ωB97X-D3(BJ) predicts that gaseous PCl2(NEt2)⁺ (doublet, cation of: dichloro(diethylamino)phosphine) (remark: the ion is at best metastable) has a net atomic charge of phosphorus in the Hirshfeld scheme of 0.40 e, a partial charge per Cl atom (Hirshfeld) of 0.09 e, a net Hirshfeld charge on the diethylamide ligand of 0.42 e, a P Hirshfeld spin population of 0.38, a Hirshfeld ρs per Cl atom of 0.10 and a diethylamido ligand spin population (Hirshfeld) of 0.41.